Calculated properties

Q: What does r2SCAN+rVV10 give for KIF (space group I4/mmm)?
A: The formation energy is -1.91 eV per atom.

Q: What does r2SCAN meta-GGA give for CaLa3Co (space group C2/m)?
A: The formation energy is 0.04 eV per atom.